Simulation summary

Task: estimate the PBE+D3(BJ) result for C on the N site (CN) (next to 3 Ge and 1 Si) in SnGe$_4$SiN$_8$ (C2/m) (6.25% C-doped) (remark: doubtful).
Answer: net spin moment of the cell 0.375 μB and largest spin moment on one atom 0.216 μB

Q: What does AM05 give for As on the Se site (AsSe) in Sn$_4$S$_5$Se$_2$Te (Cm) (1 of 4 replaced) (remark: doubtful)?
A: The net spin moment of the cell is 0.285 μB and the largest spin moment on one atom is 0.065 μB.

Task: estimate the AM05 result for Sn on the As site (SnAs) in SrAs$_2$O$_6$ (P-31m) (1 of 6 replaced).
Answer: net spin moment of the cell 1 μB and largest spin moment on one atom 0.085 μB

Q: What does PBE+D3(BJ) give for Cu on the Zn site (CuZn) (site 2 of 2) in MgZnO$_2$ (P3m1) (1 of 8 replaced)?
A: The net spin moment of the cell is 1 μB and the largest spin moment on one atom is 0.569 μB.

Task: estimate the r²SCAN result for Ga on the Ge site (GaGe) (site 2 of 3) in Ge$_3$Si$_3$N$_8$ (Pm) (1 of 6 replaced) (remark: doubtful: the moment doesn't fit the electron count, so bands are partly filled on this k-mesh).
Answer: net spin moment of the cell 0.751 μB and largest spin moment on one atom 0.294 μB

Q: What does DFT-LDA give for Hg on the In site (HgIn) in InGa$_3$Se$_3$S (P3m1) (1 of 4 replaced) (remark: doubtful)?
A: The net spin moment of the cell is 0.001 μB and the largest spin moment on one atom is 0.000 μB.

Task: estimate the GGA-PBE result for N substituting for O (6-fold site) in hexagonal La2O3 (P-3m1) (under +1% of biaxial strain in the (0001) plane, 1 in 18) (remark: doubtful).
Answer: net spin moment of the cell 1 μB

Task: estimate the GGA-PBE result for N substituting for O (next to 1 Nb) in B-Nb2O5 (C2/c) (1 in 20).
Answer: net spin moment of the cell 1 μB and largest spin moment on one atom 0.527 μB